DFT results

crystal	system	method	remark	result
Ru	Ru-vacancy-assisted migration of Ru-site Pt, path: the lowest for long-range travel within one plane	RPBE	a rival form or path lies close; the same calculation in PBEsol missed its lab check	pressure derivative of the migration barrier, dE_m/dP 3.0 Å^3; dE_m/dε for in-plane biaxial strain, (001) plane (ε > 0 in tension) -77 meV/%; min. dE_m/dε over orientations (uniaxial stress ∥ [100], tensile ε > 0) -55 meV/%; (∂Em/∂ε)_max over orientations, uniaxial stress along [100], tension positive 24 meV/%
gaseous InCl2I⁻	doublet, anion of: dichloroiodoindium	ωB97X-D3(BJ)	-	In Hirshfeld charge 0.21 e; per-atom Cl Hirshfeld charge -0.41 e; I Hirshfeld charge -0.38 e; Hirshfeld spin population on the In atom 0.64; Hirshfeld atomic spin population of each Cl 0.10; Hirshfeld spin population on the I atom 0.16
clean (110) facet of W	bis(ethylbenzene)molybdenum adsorbed on a full inhibitor layer of bis(dimethylamino)dimethylsilane (bound by SiMe2(NMe2)2 → SiC4H12N* + C2H6N*; 1.3 per nm²), 1.48 nm² supercell	transition-state theory on r²SCAN+rVV10	not checked against measurements; a structure isn't fully relaxed; with estimated vibrations	activation energy for molecular desorption from the Arrhenius equation at 250 °C 0.70 eV; log10 A (s⁻¹), molecular desorption, 250 °C 18.4; log10 k_des (k_des in s⁻¹) for desorption of the intact molecule at 150 °C 10.0; log10 k_des (k_des in s⁻¹) for desorption of the intact molecule at 250 °C 11.7; log10 k_des (k_des in s⁻¹) for desorption of the intact molecule at 350 °C 12.7
gaseous TaF4(SMe)	name: tetrafluoro(methanethiolato)tantalum	ωB97M-V//ωB97X-D3(BJ)	-	S 3p AO contribution to the ionized MO (vertical ionization) 80 %; Ta 5d AO contribution to the ionized MO (vertical ionization) 8 %; H 1s AO contribution to the ionized MO (vertical ionization) 5 %; RMS radius of the vertically ionized orbital 1.5 Å